Task: estimate the DFT (PBE) result for the point defect O(i)^0 in NbSeTe (space group P-6m2, hexagonal) (24-site supercell, all Δμ = 0 relative to the elemental phases) (remark: doubtful: it includes the strain energy of another functional's geometry).
Answer: ΔE_f -1.93 eV

Q: What does DFT (PBE) give for the point defect Vac(Ta)^0 in tantalum diarsenide (TaAs2) (space group C2/m, monoclinic) (36-site supercell, μ_As at the As-rich limit) (remark: doubtful: it includes the strain energy of another functional's geometry)?
A: The ΔE_f is 2.31 eV.

Q: What does DFT (PBE) give for the point defect As(P)^0 in Al2AsP (space group P-4m2, tetragonal) (32-site supercell, all Δμ = 0 relative to the elemental phases)?
A: The ΔE_f is 0.27 eV.

Task: estimate the DFT (PBEsol) result for a neutral S vacancy (site 2 of 3) in Mo2S3Se (space group P3m1) (24-atom cell, from the pure elements) (remark: doubtful: it includes the strain energy of another functional's geometry).
Answer: ΔE_f 3.20 eV

Q: What does DFT (PBEsol) give for a neutral As vacancy (site 2 of 4) in In3Al2As4Sb (space group Cm) (30-atom cell, from the pure elements)?
A: The ΔE_f is 2.20 eV.

Q: What does rev-vdW-DF2 give for the point defect H(i)^0 in WMo3Te8 (space group Pmm2, orthorhombic) (24-site supercell, all Δμ = 0 relative to the elemental phases)?
A: The ΔE_f is 0.55 eV.

Task: estimate the BLYP result for the point defect Ir(Si)^0 (5-fold site) in LaIrSi3 (space group I4mm, tetragonal) (25-site supercell, all Δμ = 0 relative to the elemental phases) (remark: doubtful: it includes the strain energy of another functional's geometry).
Answer: ΔE_f -0.80 eV

Q: What does MACE-MPA-0 (machine-learned potential) give for a neutral O vacancy in KBa4Sb3O (space group I4/mcm) (36-atom cell, from the pure elements)?
A: The ΔE_f is 5.30 eV.

Q: What does PET-OMat-S (machine-learned potential) give for the point defect Vac(Al)^0 (next to 1 As and 3 Sb) in Al2AsSb (space group R3m, rhombohedral) (28-site supercell, all Δμ = 0 relative to the elemental phases)?
A: The ΔE_f is 2.35 eV.

Task: estimate the DFT (PBE) result for the point defect Li(i)^0 in BiScAl2O6 (space group R3, rhombohedral) (40-site supercell, all Δμ = 0 relative to the elemental phases) (remark: doubtful: it includes the strain energy of another functional's geometry).
Answer: ΔE_f 1.68 eV

Q: What does PBEsol+D3(BJ) give for the point defect O(i)^0 in rutile tin dioxide (space group P4_2/mnm, tetragonal) (24-site supercell, μ_O at the O-rich limit) (remark: doubtful: it includes the strain energy of another functional's geometry)?
A: The ΔE_f is 1.86 eV.

Q: What does PET-OMAD-S (machine-learned potential) give for the point defect In(Au)^0 (next to 3 Ag, 6 Au and 2 In) in Au3AgIn (space group P3m1, trigonal) (30-site supercell, all Δμ = 0 relative to the elemental phases)?
A: The ΔE_f is -0.07 eV.

Task: estimate the PET-OMat-S (machine-learned potential) result for the point defect P(i)^0 in In8PSb7 (space group P1, triclinic) (32-site supercell, all Δμ = 0 relative to the elemental phases).
Answer: ΔE_f 1.63 eV

Task: estimate the DFT (PBE) result for the point defect Y(Co)^0 in YScCo4B4 (space group P4/mmm, tetragonal) (40-site supercell, all Δμ = 0 relative to the elemental phases).
Answer: ΔE_f 5.25 eV

Q: What does PET-OMAD-S (machine-learned potential) give for the point defect Vac(Ag)^0 (next to 8 Ag and 4 In) in Ag6InSn (space group P4/mmm, tetragonal) (32-site supercell, all Δμ = 0 relative to the elemental phases)?
A: The ΔE_f is 0.62 eV.

Q: What does PET-OMat-S (machine-learned potential) give for a neutral Sn vacancy in rock-salt SnTe (space group Fm-3m) (32-atom cell, Te-rich)?
A: The ΔE_f is 0.02 eV.

Q: What does PBE+D3(BJ) give for the point defect Zr(Hf)^0 (site 2 of 2) in HfZrS2Te2 (space group Pm, monoclinic) (24-site supercell, all Δμ = 0 relative to the elemental phases)?
A: The ΔE_f is -0.09 eV.

Task: estimate the PET-OMat-S (machine-learned potential) result for the point defect Vac(In)^0 (site 1 of 3) in In3AlN4 (space group P3m1, trigonal) (32-site supercell, all Δμ = 0 relative to the elemental phases).
Answer: ΔE_f 5.79 eV

Task: estimate the r2SCAN meta-GGA result for the point defect Vac(W)^0 in WMo2Si6 (space group C222, orthorhombic) (36-site supercell, all Δμ = 0 relative to the elemental phases).
Answer: ΔE_f 2.72 eV

Task: estimate the PBE+D3(BJ) result for the point defect Vac(Se)^0 (site 2 of 5) in Pt4S3Se5 (space group P3m1, trigonal) (36-site supercell, all Δμ = 0 relative to the elemental phases).
Answer: ΔE_f 1.97 eV

Q: What does revTPSS give for the point defect Vac(Se)^0 in Cd4Se3S (space group P-43m, cubic) (32-site supercell, all Δμ = 0 relative to the elemental phases) (remark: doubtful: it includes the strain energy of another functional's geometry)?
A: The ΔE_f is 2.45 eV.

Task: estimate the r2SCAN+D3(BJ)-ATM result for the point defect Vac(Cd)^0 in cadmium chloride (CdCl2) (space group R-3m, rhombohedral) (48-site supercell, μ_Cd at the Cd-rich limit) (remark: doubtful: it includes the strain energy of another functional's geometry).
Answer: ΔE_f 6.45 eV

Q: What does PET-OMat-S (machine-learned potential) give for the point defect Rh(Pt)^0 in RhPt (space group R-3m, rhombohedral) (32-site supercell, μ_Rh at the Rh-rich limit)?
A: The ΔE_f is -0.09 eV.

Task: estimate the DFT (PBE) result for the point defect H(i)^0 in GeSiO4 (space group Cmmm, orthorhombic) (24-site supercell, all Δμ = 0 relative to the elemental phases).
Answer: ΔE_f 2.80 eV